Task: estimate the r2SCAN+rVV10 result for the band of the antisymmetric stretch of H bonded to Mo and Si (mixed with the symmetric stretch of H bonded to Mo and Si; 2 modes per cell) at the reacting site before the step Cl* + SiH3* → SiH3Cl (earlier: SiH3Cl dissociates at its bond to Cl) on clean Mo(110) (cell area 1.1 nm²).
Answer: share of the named motion in the band 60 %

Task: estimate the r2SCAN+rVV10 result for the band of the Hf-N stretch of N bonded to two C and Hf (mixed with the torsion of CH3 bonded to C; one mode per cell) at the reacting site after the step O-H* + Hf(NEt2)4 → O-Hf(NEt2)3* + HNEt2 on α-cristobalite SiO2(101) slab bearing 4.9 single silanols (≡Si-OH) per square nanometer of surface (cell area 1.6 nm²) (remark: the product may have lower forms; less sure, as it couples to atoms that were held).
Answer: share of the named motion in the band 52 %